Task: estimate the r2SCAN+rVV10 result for amorphous Al-Nb-O (cation ratio Al:Nb = 71:29) (remark: a learned potential made the glass).
Answer: ion-clamped dielectric constant 3.55 and ε_static 12.9

Task: estimate the r2SCAN+rVV10 result for amorphous Al26.1Si14.1O44.9N15 (remark: a learned potential made the glass).
Answer: ion-clamped dielectric constant 3.00 and ε_static 7.96

Task: estimate the r2SCAN+rVV10 result for amorphous Al-B-Si-Zn-O (cation ratio Al:B:Si:Zn = 41:32:20:7) (remark: a learned potential made the glass).
Answer: ion-clamped dielectric constant 2.43 and ε_static 5.70

Q: What does r2SCAN+rVV10 give for amorphous Zr39Hf35Ti17La9 oxide (remark: a learned potential made the glass)?
A: The ion-clamped dielectric constant is 4.63 and the ε_static is 23.6.

Q: What does r2SCAN+rVV10 give for amorphous Ta-Ti-Bi-Te-O (cation ratio Ta:Ti:Bi:Te = 31:31:17:21) (remark: a learned potential made the glass)?
A: The ion-clamped dielectric constant is 4.78 and the ε_static is 25.9.